First-principles data

Within vdW-DF3-opt2, wurtzite InSb (+1.12% shear, axes [11-20] and [0001]) is found to have a theoretical band gap of 0.00 eV. In the lab, unstrained InSb (zincblende, F-43m) shows a band gap of 0.17 eV (300 K).
Ni2In-type SrF$_2$ (at 12 GPa) was studied in B3LYP, where its theoretical band gap equals 9.18 eV.
GeH$_4$ (#15) was studied in GW (G0W0@HSE06), where its theoretical band gap equals 3.12 eV.
KZnInCl$_6$ (#149) was studied in evGW0@r2SCAN, where its theoretical band gap equals 6.88 eV.
SrTiO$_3$ (#161) was studied in DD-RSH-CAM, where its theoretical band gap equals 4.46 eV. Experiment gives SrTiO3 (perovskite) a band gap of 3.2 eV (n-type anode, band-gap light photon energy).
Within TPSSh, Rb$_4$CdZnSn$_2$ (#12) is found to have a theoretical band gap of 0.74 eV.
Within r2SCAN, PbMnC2O6 (R-3m) (remark: doubtful) is found to have a theoretical band gap of 1.47 eV.
Ta$_2$TiSiC$_4$ (#156) (P3m1 configuration, 20% heteroatomic pairs) was studied in HSE06, where its theoretical band gap equals 0.00 eV.
La$_2$Y$_2$PtCu$_3$ (#25) (Pmm2 configuration, 25% heteroatomic pairs) was studied in HSE06, where its theoretical band gap equals 0.00 eV.
Within r2SCAN, NaAgIn2Se4 (Fmm2) is found to have a theoretical band gap of 0.82 eV.
Within HSE06, C$_4$H$_{10}$Cl$_2$N$_6$O$_4$Zn (#14) (at 2 GPa) is found to have a theoretical band gap of 6.10 eV.
Within HSE06, Al$_5$Sb$_3$Te$_3$ (#25) (+0.5% (001) biaxial strain) is found to have a theoretical band gap of 1.47 eV.